Calculated properties

| formula | space group | system | theory | work function [eV] |
|---|---|---|---|---|
| Hf2TiAu2B4 | Immm | (001) surface | r2SCAN meta-GGA | 5.08 |
| rhombohedral Ba2Pd3Ag8Cd6 | R-3m | (10-11) facet | r2SCAN meta-GGA | 3.31 |
| monoclinic Hf6C2N5 | C2/m | (001) facet | r2SCAN meta-GGA | 7.29 |
| cubic LiRe2Al | F-43m | (110) facet | r2SCAN meta-GGA | 4.31 |
| hexagonal Ta3C2N | P63/mmc | (10-12) facet | r2SCAN meta-GGA | 3.66 |
| orthorhombic PaCoSi | Pnma | (211) facet, without spin polarization | r2SCAN meta-GGA | 3.69 |
| Sr4PtBO3N | P4/nmm | (001) surface | DFT-LDA | 1.65 |
| orthorhombic LaNi4Rh | Cmmm | (221) facet | r2SCAN meta-GGA | 3.70 |
| cubic Zr3TaN4 | Pm-3m | (110) facet | GGA-PBEsol | 2.52 |
| orthorhombic Cu3SeBr2 | Imm2 | (010) facet | r2SCAN meta-GGA | 5.34 |
| tetragonal TiNbAl2 | I4/mmm | (112) facet | GGA-PBEsol | 4.54 |
| orthorhombic Hf6ReZn5 | Cmmm | (100) facet | GGA-PBEsol | 4.36 |